According to PBE+D3(BJ), a two-dimensional structure of indium monosulfide [P6<sub>3</sub>/mmc, no. 194] (4L) has an ionization energy of 5.92 eV.
At the DFT (PBEsol) level, a (1 1 0)-oriented surface of NbTaN<sub>2</sub> [Cmc2<sub>1</sub>, no. 36] (film 8.2 angstroms in thickness) shows a work function of 3.09 eV.
According to DFT (PBEsol), Li-site Cd (Cd<sub>Li</sub>) in SrBaLi<sub>2</sub>F<sub>6</sub> [P4/mmm, no. 123] (dopant: Cd, 25%) has a calculated widest gap near the Fermi level of 3.005 eV and a calculated gap between filled and empty levels of 0.106 eV.
According to DFT (PBEsol), In-site Sn (Sn<sub>In</sub>) (next to 4 Sb) in In<sub>4</sub>BAs<sub>2</sub>Sb<sub>3</sub> [Cm, no. 8] (substitution level 1/12) has a substitution energy of 0.36 eV.
According to MACE-MPA-0 (machine-learned potential), the (10-10) surface of silver subfluoride (Ag2F) [P-3m1] (12.7 Å film) has a surface energy of 0.59 J/m2.
According to DFT (PBE), Mo-site Nb (Nb<sub>Mo</sub>) in MoWO<sub>6</sub> [Amm2, no. 38] (substitution level 1/4) has a lattice constant a of 7.529 Å, a lattice constant b of 5.541 Å, a lattice constant c of 5.577 Å, a mean distance from the doped site to its 4 nearest neighbours of 1.902 Å and a change in volume per atom of 0.382 %.
At the MACE-MPA-0 (machine-learned potential) level, Zn<sub>2</sub>MgO<sub>3</sub> [P31m, no. 157] shows an energy of formation of -1.97 eV/atom.
According to DFT (PBEsol), Zn<sub>5</sub>HgSe<sub>2</sub>Te<sub>4</sub> [P3m1, no. 156] has a lattice constant a of 4.241 Å and a lattice constant c of 20.92 Å.
At the GFN1-xTB (tight binding) level, a neutral Sn-on-S antisite (next to 3 Ti) in Ti3SnS8 [P-3m1] (36-atom cell) (remark: doubtful: it relaxed to a cell whose proportions differ from the given one's by over 8%) shows a density of states within about 0.4 eV of the Fermi level of 0.583 states/eV per atom.
At the PBE+D3(BJ) level, a two-dimensional structure of WSTe [R3m, no. 160] (layer count 1) (remark: doubtful) shows an ionization energy of 4.34 eV.
According to DFT (PBEsol), the neutral Ta vacancy (V<sub>Ta</sub>) in NbTaLi<sub>2</sub>O<sub>6</sub> [R3, no. 146] (simulation box of 40 atoms) has a net spin moment of the cell of 5.001 μB and a largest spin moment on one atom of 0.820 μB.
According to r2SCAN+D3(BJ), 4H-tin disulfide has a volume of 23.0 Å³/atom.